Calculated properties

formula, symmetry, system, method, result
rhombohedral SnC3Si, R3m, -, mBJ, electron band mass 0.20 m_0
monoclinic Al8C3Si3, Cm, +3% biaxial strain in the (001) plane, DFT (PBEsol), length of lattice vector a 19.75 Å; length of lattice vector b 3.583 Å; unit cell dimension c 6.053 Å; crystallographic density D_x 2.633 g/cc; mean nearest-neighbor separation 2.140 Å; minimum first-shell distance around Si 2.467 Å
orthorhombic Mn2PtPd3Ni6 intermetallic, Pmm2, -, DFT (PBE), DOS near E_F (about ±0.4 eV) 1.097 states/eV per atom; spin polarization P close to the Fermi level -38.16 %; maximum local spin moment 3.640 μ_B
monoclinic zirconium platinum sulfide (ZrPtS4), P2/m, +0.8% biaxial strain in the (100) plane, PBE+D3(BJ), lowest zone-centre optic mode frequency (negative when imaginary) -118.7 cm^-1
orthorhombic Ta3NbSe16I2, F222, -2% uniaxial strain along [001], DFT (PBEsol), maximum first-shell Ta–neighbour separation r_max 2.705 Å; average strain perpendicular to the loading direction 0.322 %
GaAl6BP8, P-42m, -, PBE0@PBE, computed smallest valence-to-conduction band gap at the same k-point 2.725 eV
orthorhombic Mg2SnO4 (magnesium orthostannate), Pbam, -, DFT (PBEsol), electron band mass 0.30 m_0
orthorhombic indium gallium antimonide (InGa2Sb3), Imm2, -1% biaxial strain in the (001) plane, PET-MAD-S 1.6 (machine-learned potential), V/N 30.5 Å3/atom